Simulation summary

A neutral Zr vacancy in Sc2ZrCoCu2Al3 (Amm2) (36-atom cell) was studied in LDA, where its average DOS within approximately ±0.4 eV of the Fermi level equals 0.849 states/eV per atom. A neutral Pd monovacancy (V_{Pd}) (site 5 of 5) in tetragonal CrPd14Te (No. 123) (32-atom supercell, referenced to the pure elements) was studied in r²SCAN (remark: doubtful: it includes the strain energy of another functional's geometry), where its formation energy equals 0.82 eV. A Cd substitutional on Zn (Cd_{Zn}) (14-fold site) in tetragonal Cu2NbZn3 (No. 123) (1 out of 12) was studied in r2SCAN+SOC, where its average DOS within approximately ±0.4 eV of the Fermi level equals 0.340 states/eV per atom. AlB2-type yttrium diboride was studied in LDA (VWN), where its average DOS within approximately ±0.4 eV of the Fermi level equals 0.353 states/eV per atom. tetragonal bismuth antimonate (BiSbO4) (No. 88) was studied in GGA-PBEsol, where its formation energy per atom equals -1.33 eV per atom. The (001) surface of Ag4TeO5 (I4/m) (3.9 Å film) was studied in HSE, where its calculated E_gap equals 1.71 eV. the rhombohedral Ag2Cu3Pt(11-20) surface (No. 160) (slab thickness = 8.1 Å) was studied in r²SCAN, where its nearest-neighbor distance averaged over all atoms equals 2.529 Å, its separation of the film's two opposite outermost atomic planes equals 7.181 Å and its shortest interatomic contact equals 2.401 Å. Hf substituting for Sc in Y4ScAs5 (I4/m) (1 in 4) was studied in r²SCAN, where its unit cell dimension a equals 9.087 Å, its lattice parameter c equals 5.762 Å, its doped-site bond distance d_avg, averaged over the 6 nearest neighbours equals 2.786 Å and its volume change per atom equals -0.477 %. Neutral Al on the La site (Al_{La}) in tetragonal Al3CuLa2Zn4 (No. 115) (30 atoms per supercell) was studied in r2SCAN+SOC, where its average DOS within approximately ±0.4 eV of the Fermi level equals 0.404 states/eV per atom. A neutral Te monovacancy (V_{Te}) (6-fold site) in orthorhombic TaTe5 (No. 63) (36-atom cell, Ta-rich growth conditions) was studied in HSE06+D3(BJ) (remark: doubtful: it includes the strain energy of another functional's geometry), where its formation energy equals 0.66 eV. K2PtI3Br (Amm2) was studied in MACE-MPA-0+D3(BJ) (machine-learned potential), where its formation energy per atom equals -1.20 eV per atom. Within GGA-PBEsol, a neutral Pd monovacancy (V_{Pd}) in trigonal HfP2Pd2 (No. 164) (30 atoms per supercell) is found to have an average DOS within approximately ±0.4 eV of the Fermi level of 0.549 states/eV per atom.